First-principles data

hexagonal PbAgBi in P6_3mc, #186 by GGA-PBEsol -> K_0 52 GPa
Co4SnSi7 in P-43m by GGA-PBEsol -> K_0 180 GPa
orthorhombic ordered Ta0.5Nb0.5As in Imm2, #44 by r²SCAN -> K_0 180 GPa
tetragonal YSc2InN4 in I-4m2, #119 by GGA-PBEsol -> K_0 188 GPa
RbNaZn2As2 in P-3m1 by PET-OMat-S (machine-learned potential) -> K_0 32 GPa
tetragonal Ta6Mn4CoPd in I4/mmm, #139 by PET-OMat-S (machine-learned potential) -> K_0 217 GPa
ScWN3 in Pm by PET-MAD-S 1.6 (machine-learned potential) -> K_0 126 GPa
orthorhombic ordered InAs0.5Sb0.5 in Pmm2, #25 by r²SCAN -> K_0 49 GPa
orthorhombic CsCuF5 in Immm, #71 by GGA-PBEsol -> K_0 25 GPa
rhombohedral Sn2AsTe in R-3m, #166 by r²SCAN -> K_0 56 GPa
trigonal InGeS3 in P-31m, #162 by rVV10 -> K_0 35 GPa
In5P4As in Imm2 by GFN1-xTB (tight binding) -> K_0 65 GPa
Ta3In in Pm-3n by PET-OMat-S (machine-learned potential) -> K_0 174 GPa
CaLiAs in I4/mmm by GGA-PBEsol -> K_0 44 GPa
trigonal BaRhSbO6 in P312, #149 by GGA-PBEsol -> K_0 93 GPa
La2TeSeH2 in P-6m2 by PET-OMat-S (machine-learned potential) -> K_0 63 GPa
trigonal In2AlP2As in P3m1, #156 by GFN1-xTB (tight binding) -> K_0 64 GPa
orthorhombic LiSi2P3 in Imm2, #44 by SevenNet-l3i5 (machine-learned potential) -> K_0 72 GPa
rhombohedral Lu2IrNi3 in R-3m, #166 by SevenNet-0 (machine-learned potential) -> K_0 135 GPa
monoclinic SbN2SeS in C2/m, #12 by LDA -> K_0 19 GPa
hexagonal BaCaOSe in P6_3mc, #186 by BEEF-vdW -> K_0 41 GPa
KTlHfF6 in P312 by vdW-DF3-opt2 -> K_0 22 GPa
cubic ScTiFe4 in F-43m, #216 by SevenNet-0 (machine-learned potential) -> K_0 150 GPa
AlInN2 in Pmc21 by PET-OMAD-S (machine-learned potential) -> K_0 161 GPa